HSE06 gives Cs2Ca2AsSb [#99] (at the lattice parameters of Cs2Sr2AsSb) a computed VBM–CBM gap of 1.88 eV.